First-principles data

r2SCAN gives Te in an interstitial position (Teᵢ) in Y₁₃Gd₃O₂₄ (space group P1, no. 1) (remark: with the framework broken) an interstitial tellurium binding energy of -5.32 eV.
r2SCAN+rVV10 predicts that the Te self-interstitial (Teᵢ) in VTe₄ (space group P4/mcc, no. 124) has an interstitial tellurium binding energy of -0.80 eV, an effective volume of one added tellurium atom of 20.9 Å^3 and a change in total magnetic moment of the cell on adding one Te atom of 0.00 Bohr magnetons.